Computed values

HZO in Pc, no. 7, Mg_Hf–Ta_Hf pair, polar orthorhombic, layer-by-layer Hf/Zr ordering on (001), defect charge -2, total spin 1/2, defect point group ≈ C1 / DD-PBE0 on HSE06 geometries / sum of Hf atomic spin populations 0.01 electrons / sum of Mg atomic spin populations 0.00 electrons / sum of O atomic spin populations 0.23 electrons / sum of Ta atomic spin populations 0.67 electrons / sum of Zr atomic spin populations 0.08 electrons
monoclinic HfO2 in P21/c, Se on O's site, charge +1, spin 1/2, on the O site with 3 Hf at a mean 2.08 Å, about C1 symmetry / PBEsol on HSE06 geometries (remark: this charge is never the stable one) / sum of Hf atomic spin populations 0.06 electrons / sum of O atomic spin populations 0.46 electrons / sum of Se atomic spin populations 0.48 electrons
hafnon (hafnium silicate), Mn_Hf, q = -2, S = 5/2, near-D2d symmetry / DD-PBE0 on HSE06 geometries / sum of Hf atomic spin populations 0.01 electrons / sum of Mn atomic spin populations 4.70 electrons / sum of O atomic spin populations 0.28 electrons / sum of Si atomic spin populations 0.02 electrons
bixbyite indium(III) oxide in Ia-3, no. 206, Hf_In–V_In pair, charge state -1, total spin 1/2, In sites with CN = 6 (avg. In–O 2.18 Å) and CN = 6 (avg. 2.19 Å), point group ≈ C1 / r²SCAN on HSE06 geometries (remark: this charge is never the stable one) / sum of Hf atomic spin populations 0.00 electrons / sum of In atomic spin populations -0.02 electrons / sum of O atomic spin populations 1.02 electrons